DFT results

r2SCAN predicts that Sr₂PtGeO₆ in R3̄ has a net magnetic moment of 0.0 μB/atom.

r2SCAN gives Li₃CuAl₂O₄F₂ in R3̄m a net magnetic moment of 0.0 μB/atom.

r²SCAN+rVV10 predicts that Ag₆(SO₄)(SeO₄)F₂ in F4̄3m has a net magnetic moment of 0.0 μB/atom.

r2SCAN gives CaAsOF5 in P1 a net magnetic moment of 0.0 μB/atom.

r2SCAN predicts that CuMnS₂ in Pna2₁ has a net magnetic moment of 1.0 μB/atom.

r2SCAN gives Mn₄AlB₅ in Pmmm a net magnetic moment of 0.0 μB/atom.

r²SCAN+U predicts that Ti₂Si₂O₇ in P1̄ has a net magnetic moment of 0.0 μB/atom.

r2SCAN gives CsTa8Si2Te8 in P422 a net magnetic moment of 0.0 μB/atom.

r2SCAN predicts that KIn3C2 in Immm has a net magnetic moment of 0.0 μB/atom.

r2SCAN gives SrHf2(CN2)5 in Pmmm a net magnetic moment of 0.0 μB/atom.

r²SCAN+rVV10 predicts that NiCoCrNbO₆ in R3̄ (remark: the magnetic order is undecided) has a net magnetic moment of 0.4 μB/atom.

r2SCAN gives U2Ta4Al7 in R-3m a net magnetic moment of 0.0 μB/atom.

r²SCAN+rVV10 gives RaHfN2 in R-3m a net magnetic moment of 0.0 μB/atom.

r2SCAN gives Ti₄AgGa₇Al₄ in P4̄2m a net magnetic moment of 0.0 μB/atom.

HSE06 predicts that Ag₂BiBr₂F₃ in P1̄ has a net magnetic moment of 0.0 μB/atom.

r2SCAN gives Sr₁₀V₆O₂₅ in P6̄ a net magnetic moment of 0.0 μB/atom.

r2SCAN gives Ca2AgAsSe in P-6m2 a net magnetic moment of 0.0 μB/atom.

r²SCAN+rVV10 predicts that Ca₄MgTe₂S₃ in R3̄m has a net magnetic moment of 0.0 μB/atom.

r2SCAN gives LiGdCl4 in I41/a (remark: the magnetic order is undecided) a net magnetic moment of 1.2 μB/atom.

r2SCAN predicts that CrHfNb₁₀Te₁₆ in Pm has a net magnetic moment of 0.0 μB/atom.

r2SCAN gives Cr3SnC6SbTe2 in P3m1 (remark: the magnetic order is undecided) a net magnetic moment of 0.2 μB/atom.

r2SCAN gives MgSiTeO6 in P312 a net magnetic moment of 0.0 μB/atom.

HSE06+D3 predicts that Cs₂LiCuTe₂ in P4̄m2 has a net magnetic moment of 0.0 μB/atom.

r²SCAN+rVV10 gives LiInAlSbO6 in Pna21 a net magnetic moment of 0.0 μB/atom.

r2SCAN gives Zr₆IrTe₂ in P6̄2m a net magnetic moment of 0.0 μB/atom.

r²SCAN+rVV10 gives TlSbF₆ in R3̄ a net magnetic moment of 0.0 μB/atom.

r2SCAN gives ScMg₂ in P3̄m1 (remark: the magnetic order is undecided) a net magnetic moment of 0.2 μB/atom.

r2SCAN gives Ru3BeGaSi in P3m1 a net magnetic moment of 0.0 μB/atom.

r2SCAN predicts that RbNb₄O₁₀ in C2/m (remark: the magnetic order is undecided) has a net magnetic moment of 0.1 μB/atom.

r2SCAN predicts that LiAgAu₂Ti₂O₆ in Cmcm has a net magnetic moment of 0.0 μB/atom.

r2SCAN gives In17RuWMo2O36 in P1 a net magnetic moment of 0.1 μB/atom.

r²SCAN+rVV10 gives ordered ZnTe₀.₂₅Se₀.₇₅ in P3m1 a net magnetic moment of 0.0 μB/atom.